According to B3LYP-D4/C-PCM with 12 explicit outer waters, aqueous [Pb(NH3)(H2O)5]²⁺ (pentagonal pyramidal, singlet) has a mean coordination bond length ⟨Pb–NH3⟩ of 2.453 Å, a ⟨r(Pb–OH2)⟩ of 2.706 Å, a number of solute–H···OH₂ hydrogen bonds to the outer waters of 10 and a number of HOH···solute hydrogen bonds from the outer waters of 5.